{"formula": "amorphous 1:2:1 indium-gallium-zinc oxide", "case": "Zn atom (neighbours O at 1.94, 1.96, 1.97 and 2.31 Å; H at 1.69 Å; nearest metal Zn at 3.10 Å; 1.69 Å from the defect) at interstitial H (charge 0; as H on metal; nearest metals Zn at 1.7 Å, Zn at 2.6 Å, Ga at 2.9 Å, Ga at 3.2 Å and Zn at 3.3 Å)", "xc": "HSE06 on r²SCAN geometries", "remark": "a learned potential made the glass; the structure isn't a minimum in HSE06; the isotropic part lacks core polarization; this form is never the stable one in HSE06", "isotropic ⁶⁷Zn hyperfine coupling constant [MHz]": -6.9, "smallest-magnitude principal value of the ⁶⁷Zn hyperfine tensor [MHz]": -13.4, "principal value of A(⁶⁷Zn) with the second-largest magnitude [MHz]": 16.0, "⁶⁷Zn hyperfine principal value (largest in magnitude) [MHz]": -23.4}
{"formula": "amorphous InGaZnO4 of low density (5.24 g/cm³)", "case": "H atom (of a hydroxyl; nearest O at 0.966 and 2.39 Å; its O has Zn at 1.96 Å (which has 4 O), In at 2.13 Å (5 O)) at interstitial H (charge +1; as a hydroxyl; nearest metals Zn at 2.5 Å, In at 2.7 Å, Ga at 3.2 Å, Ga at 3.4 Å and Zn at 3.5 Å)", "xc": "HSE06 on r²SCAN geometries", "remark": "such values missed their lab check, which had only other elements; a learned potential made the glass", "²H QCC (C_Q) [MHz]": 0.303, "electric field gradient asymmetry parameter": 0.03}
{"formula": "3C-CSi", "sg": "F-43m", "case": "B_C, 3C polytype, charge 0, spin 1/2, about C1 symmetry, nucleus: Si with 3 C at 1.89 to 1.90 Å and 1 B at 1.92 Å, 1.92 Å from the atom with the most spin", "xc": "HSE06", "remark": "the isotropic part lacks core polarization", "²⁹Si a_iso [MHz]": 21.1, "anisotropic HF interaction constant b for ²⁹Si (defined by A∥ = a + 2b) [MHz]": -0.21}
{"formula": "Si(100)-(2×1), with one H on each dimer atom", "case": "band of the scissor of CH2 bonded to two C (mixed with the antisymmetric deformation of CH3 bonded to O; one mode per cell) at the reacting site after the step Si-H* + Si(nPr)(OMe)3 → Si-Si(nPr)(OMe)2* + MeOH, 1.2 nm² cell", "xc": "PBEsol", "remark": "not checked against measurements; the product may have lower forms", "surface-normal component of the infrared intensity per cell [km/mol]": 0.7}
{"formula": "amorphous SiO2 on amorphous InGaZnO4", "case": "Zn atom (bonded to 4 O at 1.94 to 2.00 Å; 4.1 Å from the defect's centre; 3.1 Å into the amorphous InGaZnO4 from the interface) at a Ga vacancy with added H (charge -2; 2.9 Å into the amorphous InGaZnO4 from the interface) in a stack", "xc": "PBEsol ΔSCF on HSE06 geometries", "remark": "atoms' shifts narrowly missed their lab check; one small model of the interface; includes a wider rearrangement of the stack", "Zn 2p BE shift (reference: mean peak position inside the amorphous InGaZnO4, defect absent) [eV]": -0.38, "initial-state contribution to the Zn 2p core-level shift relative to the mean line position inside defect-free amorphous InGaZnO4 [eV]": -0.41, "total minus initial-state Zn 2p BE shift, both measured from the mean line inside the amorphous InGaZnO4 with the defect absent [eV]": 0.03}
{"formula": "the gas-phase dissociative ionization e⁻ + InCl2(OH) → InCl2⁺ + OH + 2 e⁻", "xc": "CCSD(T)//ωB97X-D3(BJ)", "remark": "not checked against measurements", "thermochemical onset at 0 K [eV]": 11.68}
{"formula": "Cl on O's site in amorphous In-Ga-Zn oxide (In:Ga:Zn = 4:2:3)", "xc": "HSE06 (relaxed in HSE06)", "remark": "a learned potential made the glass; not checked against measurements", "standard deviation across sites of the reaction energy ΔE for V_O (q = 0) + ½Cl2 → filled vacancy (q = +1) at EF = E_CBM [eV]": 0.20, "standard deviation across sites of the reaction energy ΔE for V_O (q = +2) + ½Cl2 → filled vacancy (q = +1) at EF = E_CBM [eV]": 0.40}
{"formula": "cyclo[CH2CH2CH2CH2CH]* → cyclo[CH2CH2CH2CHCH]* + H* on Ru(0001)", "xc": "harmonic transition-state theory on optB88-vdW//rev-vdW-DF2", "remark": "the same calculation in rev-vdW-DF2 missed its lab check on barriers", "log10 of the rate constant of the forward reaction in s⁻¹ at 200 °C": 12.6, "log10 of the rate constant of the forward reaction in s⁻¹ at 300 °C": 12.7, "log10 of the rate constant of the forward reaction in s⁻¹ at 400 °C": 12.8, "log10 of the reverse rate constant in s⁻¹ at 300 °C, per site at unit coverages": 7.2}
{"formula": "a free-standing (-111) film of 8 cation layers cut from monoclinic (P21/c) Hf0.5Zr0.5O2", "case": "Hf and Zr in alternate planes, bare", "xc": "r²SCAN+rVV10", "remark": "not checked against measurements; the k-mesh can miss a band edge", "ionisation energy I measured to the upper of the slab's two vacuum levels [eV]": 6.84, "ionization energy (IE) on the side with the lower vacuum energy [eV]": 6.81, "EA (higher-vacuum-level surface) [eV]": 2.93, "electron affinity χ at the face with the lower vacuum level [eV]": 2.90, "theoretical energy band gap (counting any surface states) [eV]": 3.9}
{"formula": "an isolated pair of neutral Na and Sc atoms", "case": "lowest electronic state found, relative to the separate atoms", "xc": "scalar-relativistic LDA", "remark": "not checked against measurements", "interatomic potential energy U(r) at r = 2.6 Å [eV]": -0.411, "interatomic potential energy U(r) at r = 2.8 Å [eV]": -0.622}
{"formula": "a-In2O3:O_i", "case": "site where the 0 charge state forms a peroxide anion, one O coordinated to three In at 2.21, 2.45 and 2.57 Å, the other to two In at 2.18 and 2.23 Å", "xc": "HSE06 (relaxed in HSE06)", "remark": "a learned potential made the glass; not checked against measurements, and a related check on crystals missed; one site in one model; the glass itself moved as HSE06 relaxed it", "(0/2-) charge transition level above the VBM [eV]": 1.63}
{"formula": "Co(0001) surface covered with Me-amd ligands", "case": "1.33 nm² cell, Me-amd: N,N'-dimethylacetamidinate", "xc": "r²SCAN+rVV10//rev-vdW-DF2", "remark": "not checked against measurements; a forced packing, past saturation; its magnetic state may differ from rev-vdW-DF2's", "average formation energy per adsorbate at a coverage of 4.5 nm⁻², relative to gas-phase CH4, NH3 and H2 [eV]": 4.46}
{"formula": "Rh", "sg": "Fm-3m", "case": "free-standing 0.44 nm thick (111) film, 2 ML thick", "xc": "PBEsol on rescaled r²SCAN geometries", "remark": "this method missed its lab check on elements' work functions; the relaxation wasn't fully converged", "work function [eV]": 5.30}
{"formula": "diamond-cubic Ge", "sg": "Fd-3m", "case": "interstitial H, at the measured lattice, charge +1, D3d symmetry", "xc": "PBEsol", "mean bond length d_H–Ge from the defect H to its 2 nearest Ge atoms (64-atom host supercell, 1×1×1 k-mesh) [Å]": 1.661}
{"formula": "amorphous 1:4:1 indium-gallium-zinc oxide", "case": "Zn atom (neighbours O at 1.98, 2.02, 2.07, 2.09 and 2.26 Å; nearest metal Zn at 2.87 Å; 4.93 Å from the defect) at an O vacancy (charge +1; the missing O was bonded to 1 In and 2 Ga; nearest metals In at 1.4 Å, Ga at 1.8 Å, Ga at 3.2 Å, Ga at 3.3 Å and Ga at 3.4 Å)", "xc": "HSE06 on r²SCAN geometries", "remark": "a learned potential made the glass; this form is never the stable one in HSE06", "atomic s spin population ρs in the PAW sphere [electrons]": 0.003, "p-orbital spin population in the atom's PAW sphere [electrons]": 0.002, "atomic d spin population ρd within the PAW radius [electrons]": 0.002}
{"formula": "gaseous BH(OtBu)", "case": "name: (tert-butoxo)hydridoboron", "xc": "CCSD(T)//ωB97X-D3(BJ)", "remark": "not checked against measurements", "IP_vert [eV]": 7.39, "adiabatic ionization energy [eV]": 5.78, "adiabatic electron affinity EA_ad [eV]": 0.08, "first VDE of the corresponding monoanion [eV]": 0.38}
{"formula": "freestanding (101)-oriented tetragonal HfO2 (P42/nmc) thin film with a thickness of 8 cation layers", "case": "bare slab, Miller indices for a 3.6 × 3.6 × 5.2 Å cell", "xc": "r²SCAN+rVV10", "remark": "not checked against measurements", "average Bader charge per cation in cation layer 1 from each surface, both sides averaged [e]": 2.67, "average Bader charge per cation in cation layer 2 from each surface, both sides averaged [e]": 2.68, "average Bader charge per cation in cation layer 3 from each surface, both sides averaged [e]": 2.68, "average Bader charge per cation in cation layer 4 from each surface, both sides averaged [e]": 2.68}
{"formula": "α-quartz SiO2", "sg": "P3221", "case": "interstitial H, charge +1", "xc": "r2SCAN", "Bader atomic charge at a single O site (distance to defect centre: 1.0 Å) [e]": -1.56, "Bader atomic charge at a single O site (distance to defect centre: 1.9 Å) [e]": -1.61, "q_Bader(Si) averaged over 2 atoms 2.3 Å from the defect center [e]": 3.22, "Bader atomic charge at a single O site (distance to defect centre: 2.5 Å) [e]": -1.61, "Bader atomic charge at a single O site (distance to defect centre: 2.6 Å) [e]": -1.61, "Bader atomic charge at a single O site (distance to defect centre: 2.7 Å) [e]": -1.62}
{"formula": "amorphous InGaO_x (In/Ga = 1/1)", "case": "metal with a share of the trapped electrons at interstitial H (charge -1; with two electrons trapped on metals)", "xc": "r²SCAN ΔSCF", "remark": "not checked against measurements; a learned potential made the glass; some sites may ionize in a larger cell; some sites aren't minima in HSE06; most sites include a lasting rearrangement of the glass; most sites are probably less stable than at charge +1", "In 3d binding energy shift scatter (1σ, 23 sites where the selected atom is In) [eV]": 0.20}
{"formula": "h-BN (monolayer, free-standing), defect: Si_N", "xc": "r²SCAN+rVV10", "remark": "the conduction band edge is a weakly bound state; such values missed their lab check", "(+/0) charge transition level below the CBM [eV]": 5.44, "(0/-) charge transition level below the CBM [eV]": 2.51}
{"formula": "rutile TiO2 with 1 Si for Ti in 8 formula units", "case": "(101) film clamped to the lattice of IrO2, space group P-1", "xc": "r²SCAN+rVV10", "remark": "not checked against measurements", "average Ti–ligand bond length [Å]": 1.945, "minimum first-shell bond length R_min of Ti [Å]": 1.875, "ECoN(Ti)": 5.8, "maximum deviation of titanium from its ideal crystallographic position [Å]": 0.15, "average Si–ligand bond length [Å]": 1.807, "minimum first-shell bond length R_min of Si [Å]": 1.779}
{"formula": "clean (110) surface of InP following HF adsorption to a coverage of 2.0 molecules/nm²", "case": "1.47 nm² surface cell", "xc": "HSE06//r²SCAN+rVV10", "remark": "a rebuilt layer, which a real surface needn't reach; r2SCAN+rVV10 missed its lab check on level shifts", "vacuum-referenced VBM of the slab's upper half [eV]": -5.49, "LUMO level of the upper half of the slab relative to vacuum [eV]": -3.61}
{"formula": "dipolar dissociation (DD) channel e⁻ + NbCl4 → Cl⁻ + [NbCl3]⁺ + e⁻ (gas phase)", "xc": "ωB97M-V//ωB97X-D3(BJ)", "remark": "not checked against measurements", "thermochemical onset at 0 K [eV]": 8.57}
{"formula": "transfer of one CH3NC(CH3)NCH2 ligand from adsorbed Ir(CH3NC(CH3)NCH2)(CO)2 onto the Al/Ir-terminated IrAl(110) surface to leave adsorbed Ir(CO)2", "xc": "harmonic transition-state theory on r²SCAN+rVV10//rev-vdW-DF2", "remark": "the same calculation in rev-vdW-DF2 missed its lab check on barriers", "log10 of the rate constant of the forward reaction in s⁻¹ at 200 °C": 6.5, "log10 of the rate constant of the forward reaction in s⁻¹ at 300 °C": 7.5, "log10 of the rate constant of the forward reaction in s⁻¹ at 400 °C": 8.2, "log10 of the reverse rate constant in s⁻¹ at 300 °C, per site at unit coverages": 0.8}
{"formula": "CH3NH2(ads) → CH3NH(ads) + H(ads) on Si-terminated NiSi2(111)", "xc": "optB88-vdW//rev-vdW-DF2", "remark": "not checked against measurements", "reaction energy E_rxn, non-interacting separate adsorbates [eV]": -0.27}
{"formula": "WSi2", "sg": "I4/mmm", "case": "Ni migration by the interstitial mechanism", "xc": "r2SCAN", "Bader charge on Ni in the most stable configuration [e]": -2.36, "local magnetic moment on Ni in the most stable configuration [μ_B]": 0.0, "relaxation volume in the lowest-energy state [Å^3]": 15.5, "closest Ni-Si contact in the lowest-energy structure [Å]": 2.05, "closest Ni-W contact in the lowest-energy structure [Å]": 2.59}
{"formula": "transition state for the gas-phase ligand-exchange reaction TiI4 + Al(C2H5)3 → Ti(C2H5)I3 + Al(C2H5)2I", "case": "step 2 of 2 on the singlet surface", "xc": "ωB97X-D3(BJ)", "separation of the aluminum and iodine atoms between which the reaction forms a bond [Å]": 2.53, "Mayer bond index of the Al-I bond that the reaction creates": 0.90}
{"formula": "amorphous InGaO_x (In/Ga = 3/1)", "case": "O atom (bonded to 3 In at 2.12 to 2.17 Å), defect-free quenched configuration #3", "xc": "LAK on r²SCAN geometries", "remark": "such values missed their lab check; a learned potential made the glass", "nuclear quadrupole coupling constant C_Q of ¹⁷O [MHz]": 3.31}
{"formula": "polar orthorhombic (Pca2_1) HfO2, W on 6.25% of cation sites, compensating cation vacancies on 3.12% of cation sites", "case": "unstressed, one Hf29W2O64 SQS, uniform polarization inversion, SA-type oxygen displacement across the cation planes, Pbcm structure on the path", "xc": "r²SCAN+rVV10", "mean displacement of the anion sublattice relative to the cation sublattice [Å]": 0.682, "path-averaged effective charge of an anion [e]": -2.06}
{"formula": "the aqueous cleavage of the Si-O bond of SiH(OH)2-OSiH3 (a cluster model of hydrogen silsesquioxane) by F⁻", "case": "3 further explicit waters, etchant at 1 mol/L, associative path", "xc": "PBE0-D3(BJ)/SMD//B3LYP-D4", "remark": "this method missed its lab check", "overall free-energy barrier ΔG‡ (25 °C, largest climb from the reactants or any earlier minimum) [kJ/mol]": 51.6, "decadic logarithm of the Eyring–Polanyi rate per bond in s⁻¹ at 25 °C with etchant at 1 mol dm⁻³": 3.7}
{"formula": "single-atom Pd on a free-standing graphene monolayer with a 4-atom vacancy (central C + 3 first neighbours)", "xc": "r²SCAN+rVV10", "remark": "not checked against measurements; the atom falls into the opening, which then holds it; a hop in from further out wasn't calculated; leaving the opening costs more", "out-of-plane migration barrier through the layer from the landing site [eV]": 0.00}
{"formula": "PF3* → PF2* + F* on the Si-terminated tetragonal MoSi2(112) surface", "xc": "harmonic transition-state theory on RPBE//rev-vdW-DF2", "log10 of the reverse rate constant in s⁻¹ at 300 °C, per site at unit coverages": -2.7, "log10 of the reaction probability per incident gas molecule at 300 °C": -7.9}